Simulation summary

When Sb2Te3 (space group R-3m) (tetradymite structure, in tension along [2-1-10], other stresses relaxed) is calculated with r²SCAN+rVV10 (remark: not checked against measurements; in r2SCAN+rVV10 an instability sets in before the peak), the ε_eng at peak tensile stress is 24.2 %. When hafnium(IV) sulfide (space group P-3m1) (1T polytype, pulled in tension in the [0001] direction, other stresses relaxed) is calculated with r²SCAN+rVV10 (remark: not checked against measurements), the ε_eng at peak tensile stress is 10 %. We ran RPBE on gallium(III) antimonide (space group F-43m) (stretched along [100], otherwise unconstrained) (remark: not checked against measurements) and found that its ε_eng at peak tensile stress is 27.5 %. When cobalt monoaluminide (space group Pm-3m) (stretched along [211], otherwise unconstrained) is calculated with RPBE (remark: not checked against measurements), the ε_eng at peak tensile stress is 22.5 %.